Calculated properties

Formula & Symmetry & System & Method & Calculated min. direct gap [eV] \\
\hline
Mg$_6$TiO$_8$ & Fm-3m & -0.75% uniaxial strain along [001] & DSH & 7.760 \\